Simulation summary

crystal; symmetry; functional; remark; ΔE_f [eV atom⁻¹]; experiment
HfNbTiN3; Imm2; DFT-r2SCAN; doubtful: it includes the strain energy of another functional's geometry; -1.67; -
YScInN3; Imm2; BLYP; -; -1.05; -
theta-Al2O3; C2/m; revPBE; doubtful: it includes the strain energy of another functional's geometry; -2.82; Al2O3 (corundum, R-3c): formation enthalpy = -1675.7 kJ/mol (single crystal, 298.15 K, combustion calorimetry)
B2 PtMn; Pm-3m; SevenNet-l3i5 (machine-learned potential); not the ground state; -0.39; -
CdHg5Te6; Pm; DFT-PBE; -; -0.21; -
SnMo3Te8; Pm; rVV10; -; -0.05; -
Pb3S2Se; P2/m; DFT (LDA); -; -0.58; -
InGa2Al3N6; P3m1; DFT-r2SCAN; doubtful: it includes the strain energy of another functional's geometry; -1.03; -
Cd2SSe; Cm; PET-MAD-S 1.6 (machine-learned potential); -; -0.80; -
CrTi6C4Si; P-6m2; PET-OMat-S (machine-learned potential); -; -0.69; -
Fe3Co3Pb2C2; Pmmm; SevenNet-0 (machine-learned potential); -; 0.25; -
delta-AuSn; -; DFT-PBE; -; -0.19; formation enthalpy = -30.1 kJ/mol, or -0.156 eV/atom (NiAs type, 298 K)